DFT results

compound & symmetry & method & result \\
\hline
monoclinic Ru$_{2}$Sc$_{3}$Y$_{2}$ & #12 & r²SCAN & interband part of Im ε(ω) at a photon energy of 0.5 eV 62; interband part of Im ε(ω) at a photon energy of 0.75 eV 44; interband part of Im ε(ω) at a photon energy of 1 eV 33; interband part of Im ε(ω) at a photon energy of 1.25 eV 26; interband part of Im ε(ω) at a photon energy of 1.5 eV 22; interband part of Im ε(ω) at a photon energy of 2 eV 21 \\
tetragonal AlGa$_{3}$Pd$_{4}$La$_{2}$ & #115 & r²SCAN & interband part of Im ε(ω) at a photon energy of 3 eV 6.5; interband part of Im ε(ω) at a photon energy of 5 eV 6.0 \\
rhombohedral AlAu$_{4}$Mg$_{2}$Ba & #166 & r²SCAN & interband part of Im ε(ω) at a photon energy of 0.5 eV 78; interband part of Im ε(ω) at a photon energy of 0.75 eV 43; interband part of Im ε(ω) at a photon energy of 1 eV 28; interband part of Im ε(ω) at a photon energy of 1.25 eV 22; interband part of Im ε(ω) at a photon energy of 1.5 eV 24; interband part of Im ε(ω) at a photon energy of 2 eV 21 \\
tetragonal Sn$_{4}$AuPd$_{3}$Ca$_{2}$ & #115 & r²SCAN & interband part of Im ε(ω) at a photon energy of 0.5 eV 75; interband part of Im ε(ω) at a photon energy of 0.75 eV 39; interband part of Im ε(ω) at a photon energy of 1 eV 26; interband part of Im ε(ω) at a photon energy of 1.25 eV 22; interband part of Im ε(ω) at a photon energy of 1.5 eV 20; interband part of Im ε(ω) at a photon energy of 2 eV 8.9 \\
tetragonal Au$_{2}$NiMo & #99 & r²SCAN & interband part of Im ε(ω) at a photon energy of 0.5 eV 98; interband part of Im ε(ω) at a photon energy of 0.75 eV 73; interband part of Im ε(ω) at a photon energy of 1 eV 59; interband part of Im ε(ω) at a photon energy of 1.25 eV 41; interband part of Im ε(ω) at a photon energy of 1.5 eV 32; interband part of Im ε(ω) at a photon energy of 2 eV 22 \\
cubic GaFeRu$_{2}$ & #225 & r²SCAN & interband part of Im ε(ω) at a photon energy of 3 eV 21; interband part of Im ε(ω) at a photon energy of 5 eV 7.5 \\
rhombohedral Al$_{2}$Au$_{4}$MgY & #166 & r²SCAN & interband part of Im ε(ω) at a photon energy of 3 eV 12; interband part of Im ε(ω) at a photon energy of 5 eV 5.2 \\
rhombohedral CaInB$_{2}$O$_{6}$ & #148 & r²SCAN & interband part of Im ε(ω) at a photon energy of 3 eV 0.25; interband part of Im ε(ω) at a photon energy of 5 eV 0.15 \\
tetragonal Zn$_{5}$CuNi & #123 & r²SCAN & interband part of Im ε(ω) at a photon energy of 0.5 eV 89; interband part of Im ε(ω) at a photon energy of 0.75 eV 33; interband part of Im ε(ω) at a photon energy of 1 eV 17; interband part of Im ε(ω) at a photon energy of 1.25 eV 9.9; interband part of Im ε(ω) at a photon energy of 1.5 eV 6.7; interband part of Im ε(ω) at a photon energy of 2 eV 8.0 \\
monoclinic Zn$_{4}$Ca$_{3}$Si$_{2}$ & #12 & r²SCAN & interband part of Im ε(ω) at a photon energy of 0.5 eV 13; interband part of Im ε(ω) at a photon energy of 0.75 eV 11; interband part of Im ε(ω) at a photon energy of 1 eV 13; interband part of Im ε(ω) at a photon energy of 1.25 eV 28; interband part of Im ε(ω) at a photon energy of 1.5 eV 27; interband part of Im ε(ω) at a photon energy of 2 eV 17 \\
orthorhombic SnInCa$_{4}$N$_{2}$ & #38 & r²SCAN & interband part of Im ε(ω) at a photon energy of 3 eV 11; interband part of Im ε(ω) at a photon energy of 5 eV 4.8 \\
tetragonal InCu$_{2}$F$_{8}$ & #97 & r²SCAN & interband part of Im ε(ω) at a photon energy of 0.5 eV 0.16; interband part of Im ε(ω) at a photon energy of 0.75 eV 0.00; interband part of Im ε(ω) at a photon energy of 1 eV 0.04; interband part of Im ε(ω) at a photon energy of 1.25 eV 0.55; interband part of Im ε(ω) at a photon energy of 1.5 eV 0.57; interband part of Im ε(ω) at a photon energy of 2 eV 0.42 \\
tetragonal Ni$_{4}$NbAs$_{2}$ & #136 & r²SCAN & interband part of Im ε(ω) at a photon energy of 0.5 eV 95; interband part of Im ε(ω) at a photon energy of 0.75 eV 56; interband part of Im ε(ω) at a photon energy of 1 eV 38; interband part of Im ε(ω) at a photon energy of 1.25 eV 25; interband part of Im ε(ω) at a photon energy of 1.5 eV 22; interband part of Im ε(ω) at a photon energy of 2 eV 19 \\
C15 Laves phase Pd$_{2}$Ba & - & r²SCAN & interband part of Im ε(ω) at a photon energy of 3 eV 13; interband part of Im ε(ω) at a photon energy of 5 eV 7.5 \\
orthorhombic Al$_{2}$Zn$_{9}$La$_{3}$ & #71 & r²SCAN & interband part of Im ε(ω) at a photon energy of 3 eV 12; interband part of Im ε(ω) at a photon energy of 5 eV 7.1 \\
orthorhombic In$_{2}$AuSe & #36 & r2SCAN+rVV10 & interband part of Im ε(ω) at a photon energy of 3 eV 10; interband part of Im ε(ω) at a photon energy of 5 eV 6.0 \\